Q: What does PET-OMAD-S (machine-learned potential) give for Al₆As₅Sb (space group P4̄m2, tetragonal) (at 3 GPa)?
A: The V/N is 22.9 Å³ per atom.

Q: What does r²SCAN give for HfGe (space group P6₃/mmc, hexagonal) (started as NiAs type)?
A: The V/N is 20.8 Å³ per atom.

Task: estimate the r²SCAN result for HfZr₂SnC₄ (space group P3m1, trigonal).
Answer: V/N 16.2 Å³ per atom

Task: estimate the rigid-ion Morse (force field) result for Sc₂ZnGeO₆ (space group R3, rhombohedral).
Answer: V/N 10.8 Å³ per atom